{"formula": "alpha-Fe₆Ga₅", "xc": "r²SCAN", "bulk modulus K [GPa]": 136}
{"formula": "cubic HfV₂₆C₂₇", "sg": "#225", "xc": "PBEsol", "bulk modulus K [GPa]": 324}
{"formula": "monoclinic ordered Ba₁.₅Sr₀.₅Ge", "sg": "#11", "xc": "r²SCAN", "bulk modulus K [GPa]": 26}
{"formula": "YScO3", "sg": "R-3", "xc": "r²SCAN", "bulk modulus K [GPa]": 165}
{"formula": "K2Mg4TiF14", "sg": "C2/m", "xc": "r²SCAN", "bulk modulus K [GPa]": 53}
{"formula": "monoclinic CoW₃₁N₄₈", "sg": "#8", "xc": "r²SCAN", "bulk modulus K [GPa]": 277}
{"formula": "monoclinic MgHf₄N₂S₄", "sg": "#10", "xc": "r²SCAN", "bulk modulus K [GPa]": 112}
{"formula": "Co2Sn3Te3", "sg": "P21/c", "xc": "r²SCAN+rVV10", "bulk modulus K [GPa]": 83}